DFT results

a regular Al-O bond near the interface of amorphous Al2O3 on monolayer MoS2, 2.1 Å into the amorphous Al2O3 from interface 1, total charge 0, reaction: Al-O + H2 → Al-H + H-O
functional: HSE06+D3(BJ)
remark: one path at one site in one model; may include a change elsewhere in the stack; not checked against measurements
energy of the initial state with respect to the neutral site plus free H2: 0.71 eV
relative energy of the transition state (zero: separated neutral site and H2 gas molecule): 2.33 eV